Calculated properties

## Mn-doped m-HfO$_2$ (P21/c), 3.12 cat% Mn, with 1.56% compensating O vacancies, stress-free, one quasi-random Hf31MnO63 cell
r2SCAN+rVV10 results
average Bader charge per Mn atom: 1.51 e
average Bader charge per Hf atom: 2.72 e
average Bader charge per O atom: -1.36 e

## t-ZrO$_2$:Mn (P42/nmc) with 9.38% Mn on the cation sublattice and 4.69% charge-compensating V_O on the O sublattice, stress-free, one quasi-random Zr29Mn3O61 cell
r2SCAN+rVV10 results
remark: an electronic state is unsure
average Bader charge per Mn atom: 1.53 e
average Bader charge per Zr atom: 2.69 e
average Bader charge per O atom: -1.35 e